DFT results

According to DFT-PBEsol, Tb2W2Si2C [C2/m] has a volume of 17.3 Å³/atom.
At the r²SCAN+rVV10 level, Ba2CdO2Br2 [C2/m] shows a volume of 25.4 Å³/atom.
According to DFT-r2SCAN, YPdGe2 [Immm] has a volume of 19.3 Å³/atom.
According to DFT-r2SCAN, LiGdO2 [P21/m] has a volume of 13.9 Å³/atom.
According to DFT-r2SCAN, BeCo2O4 [Pnma] has a volume of 8.1 Å³/atom.
According to DFT-r2SCAN, Re47In [P-62m] has a volume of 14.8 Å³/atom.
At the r²SCAN+rVV10 level, Ti3InN [Pm-3m] shows a volume of 14.6 Å³/atom.
According to DFT-r2SCAN, thorium nitride chloride [P4/nmm] has a volume of 19.5 Å³/atom.